individual Zn atom on the (100) surface of Mo / DFT-PBEsol / adatom–Mo bond length (shortest) at the lowest-barrier diffusion transition state 2.60 angstrom / Δz from the clean surface's topmost atom, at the saddle point of the hop with the lowest activation energy 1.89 angstrom / Bader charge in the transition state (TS) of the easiest hop -0.09 e / Hirshfeld spin moment (absolute value) of the diffusing adatom at the top of the lowest hopping barrier 0.00 μB
Nb/β-Mo2N(001) (single adatom, clean surface) / rev-vdW-DF2 (remark: the adatom is metastable, as it's lower once it enters or rearranges the surface) / distance to the closest Mo atom at the energetically most favorable site 2.58 angstrom / adatom height at the lowest-energy site, relative to the outermost atom of the clean surface 1.23 angstrom / net atomic charge from Bader analysis at the most stable site 0.30 e / unsigned Hirshfeld spin moment of the adatom in its ground-state adsorption site 0.00 μB